| formula | space group | case | theory | remark | isotropic ²⁹Si hyperfine coupling a [MHz] | axial ²⁹Si hyperfine coupling b (A∥ = a + 2b) [MHz] |
|---|---|---|---|---|---|---|
| diamond cubic Si | Fd-3m | complex formed by platinum on a lattice site and lithium at an interstitial site, charge -1, spin 1, about Cs symmetry, nucleus: Si with 1 Pt at 2.33 Å, 3 Si at 2.34 to 2.35 Å and 1 Li at 2.63 Å, 2.33 Å from the atom with the most spin | r2SCAN on HSE06 geometries | the ground state is unsure; sensitive to the k-mesh; rough, as it's sensitive to the k-mesh; the isotropic part lacks core polarization | -4.26 | -5.35 |
| 4H-SiC | P6<sub>3</sub>mc | calcium on the silicon site, 4H polytype, charge 0, spin 1, on the quasi-cubic site of Si, about Cs symmetry, nucleus: Si with 4 C at 1.87 to 1.89 Å, 4.49 Å from the atom with the most spin, mean of 2 alike | r2SCAN on HSE06 geometries | the isotropic part lacks core polarization | -5.11 | -1.05 |
| low quartz (SiO<sub>2</sub>) | - | complex formed by hafnium on the silicon site and tin on the silicon site, charge +1, spin 1/2, about C1 symmetry, nucleus: Si with 4 O at 1.59 to 1.63 Å, 3.71 Å from the atom with the most spin, mean of 2 alike | PBEsol on HSE06 geometries | the isotropic part lacks core polarization | 3.36 | -0.41 |
| HfSiO4 | I41/amd | Ti on Hf's site, charge -1, spin 1/2, about D2d symmetry, nucleus: Si with 4 O at 1.61 to 1.63 Å, 2.97 Å from the atom with the most spin, mean of 2 alike | hybrid DFT (HSE06) | the isotropic part lacks core polarization | -0.61 | -0.54 |